Computed values

Ga7N2P5 [I-4m2, no. 119] by AM05 -> calculated band-gap energy 0.4 eV
CuPdTi4 [I422, no. 97] by PBEsol+DMFT -> calculated band-gap energy 0.0 eV
MoMgF6 [R-3, no. 148] by PBEsol+DMFT -> calculated band-gap energy 1.0 eV
Nb2Ag [I4/mmm] by DFT (r2SCAN) -> calculated band-gap energy 0.0 eV